Formula  Space group  System  measured  Functional  Remark  E_form [eV/atom]
Pd2Si  P63/mmc  -  Pd2Si (P-62m): formation enthalpy -240 kJ/mol (298 K)  DFT (r2SCAN)  -  -0.48
C38-type MnAlGe  -  -  -  SevenNet-l3i5 (machine-learned potential)  -  -0.24
CuSbBr4  P2/m  -  -  MACE-MPA-0+D3(BJ) (machine-learned potential)  -  -0.68
AlB₆N₇  Fmm2  -  -  DFT (LDA)  doubtful: it includes the strain energy of another functional's geometry  -1.42
CdHgSeTe  Pmm2  -  -  DFT (PBE)  -  -0.35
NbSn₂STe₄Se  -  two-dimensional crystal  -  SevenNet-0 (machine-learned potential)  -  -0.39
ErGd₂Ni₃Ga₈  Immm  -  -  PBE+U  -  -0.55
ordered SnS₀.₅Se₀.₅  R3̄m  -  -  DFT (PBE)  -  -0.41